Simulation summary

## ordered Ta<sub>0.5</sub>Nb<sub>0.5</sub>N in Pm, under uniaxial strain of +2% in the [100] direction
r²SCAN+rVV10 results
density of electronic states g(E) within roughly 0.4 eV on either side of the Fermi level: 0.119 states/eV per atom